LaInAl (Immm) by r²SCAN => interband ε2 at 0.5 eV 13, interband ε2 at 0.75 eV 9.8, interband ε2 at 1 eV 14, interband ε2 at 1.25 eV 22, interband ε2 at 1.5 eV 24, interband ε2 at 2 eV 15
tetragonal CuRhSb2Sr (P4/nmm) by r²SCAN => interband ε2 at 3 eV 11, interband ε2 at 5 eV 8.8
rhombohedral Al2CaPd4Zn (R-3m) by r²SCAN => interband ε2 at 0.5 eV 86, interband ε2 at 0.75 eV 45, interband ε2 at 1 eV 17, interband ε2 at 1.25 eV 13, interband ε2 at 1.5 eV 11, interband ε2 at 2 eV 11
tetragonal Mg2Rh3W (P4/mmm) by r²SCAN => interband ε2 at 0.5 eV 42, interband ε2 at 0.75 eV 29, interband ε2 at 1 eV 29, interband ε2 at 1.25 eV 34, interband ε2 at 1.5 eV 31, interband ε2 at 2 eV 21
cubic Mg2PdZr (F-43m) by r²SCAN => interband ε2 at 0.5 eV 35, interband ε2 at 0.75 eV 30, interband ε2 at 1 eV 29, interband ε2 at 1.25 eV 40, interband ε2 at 1.5 eV 34, interband ε2 at 2 eV 30
Heusler Ni2ZrGa (Fm-3m) by r²SCAN => interband ε2 at 0.5 eV 44, interband ε2 at 0.75 eV 47, interband ε2 at 1 eV 24, interband ε2 at 1.25 eV 13, interband ε2 at 1.5 eV 11, interband ε2 at 2 eV 19
tetragonal Au2GeLaZn (I-4m2) by r²SCAN => interband ε2 at 0.5 eV 35, interband ε2 at 0.75 eV 35, interband ε2 at 1 eV 32, interband ε2 at 1.25 eV 34, interband ε2 at 1.5 eV 28, interband ε2 at 2 eV 21
cubic Ga12La4Ni (Im-3m) by r²SCAN => interband ε2 at 0.5 eV 98, interband ε2 at 0.75 eV 63, interband ε2 at 1 eV 54, interband ε2 at 1.25 eV 45, interband ε2 at 1.5 eV 44, interband ε2 at 2 eV 30
Hf6Si2P (P-62m) by r²SCAN => interband ε2 at 0.5 eV 51, interband ε2 at 0.75 eV 38, interband ε2 at 1 eV 30, interband ε2 at 1.25 eV 31, interband ε2 at 1.5 eV 32, interband ε2 at 2 eV 31
Mo4BeB3 (Pmm2) by r²SCAN => interband ε2 at 3 eV 15, interband ε2 at 5 eV 17
trigonal C2HfTa3 (P-3m1) by r²SCAN => interband ε2 at 0.5 eV 47, interband ε2 at 0.75 eV 31, interband ε2 at 1 eV 22, interband ε2 at 1.25 eV 22, interband ε2 at 1.5 eV 21, interband ε2 at 2 eV 19
tetragonal Co3Fe (P4/mmm) by r²SCAN => interband ε2 at 0.5 eV 45, interband ε2 at 0.75 eV 38, interband ε2 at 1 eV 29, interband ε2 at 1.25 eV 24, interband ε2 at 1.5 eV 22, interband ε2 at 2 eV 22
monoclinic Ca2GeSi2 (C2/m) by r²SCAN => interband ε2 at 0.5 eV 37, interband ε2 at 0.75 eV 20, interband ε2 at 1 eV 19, interband ε2 at 1.25 eV 20, interband ε2 at 1.5 eV 16, interband ε2 at 2 eV 12
rhombohedral InNa2Pd3 (R-3m) by r²SCAN => interband ε2 at 0.5 eV 22, interband ε2 at 0.75 eV 21, interband ε2 at 1 eV 20, interband ε2 at 1.25 eV 26, interband ε2 at 1.5 eV 23, interband ε2 at 2 eV 14
monoclinic Te4TiZr (P2/m) by r²SCAN+rVV10 => interband ε2 at 3 eV 9.8, interband ε2 at 5 eV 7.2
rhombohedral AlCo2Fe2 (R-3m) by r²SCAN => interband ε2 at 3 eV 15, interband ε2 at 5 eV 6.2
tetragonal AlCuIn (P4/nmm) by r²SCAN => interband ε2 at 3 eV 13, interband ε2 at 5 eV 4.3
orthorhombic Hf3Ni5 (Cmcm) by r²SCAN => interband ε2 at 3 eV 14, interband ε2 at 5 eV 8.7
cubic FeRhRuTi (F-43m) by r²SCAN => interband ε2 at 0.5 eV 42, interband ε2 at 0.75 eV 41, interband ε2 at 1 eV 38, interband ε2 at 1.25 eV 31, interband ε2 at 1.5 eV 29, interband ε2 at 2 eV 37
tetragonal AsPd8Sn2 (P4/mmm) by r²SCAN => interband ε2 at 3 eV 10, interband ε2 at 5 eV 6.2
SrAg4Al6 (P-6m2) by r²SCAN => interband ε2 at 0.5 eV 124, interband ε2 at 0.75 eV 66, interband ε2 at 1 eV 54, interband ε2 at 1.25 eV 37, interband ε2 at 1.5 eV 34, interband ε2 at 2 eV 22
cubic Ba2MgO6Pt (Fm-3m) by r²SCAN => interband ε2 at 3 eV 0.29, interband ε2 at 5 eV 3.4
Ti3Fe2Ga (P4/mmm) by r²SCAN => interband ε2 at 0.5 eV 55, interband ε2 at 0.75 eV 43, interband ε2 at 1 eV 27, interband ε2 at 1.25 eV 27, interband ε2 at 1.5 eV 30, interband ε2 at 2 eV 24
orthorhombic Ir2Ni2Ru (Immm) by r²SCAN => interband ε2 at 0.5 eV 169, interband ε2 at 0.75 eV 104, interband ε2 at 1 eV 81, interband ε2 at 1.25 eV 73, interband ε2 at 1.5 eV 62, interband ε2 at 2 eV 37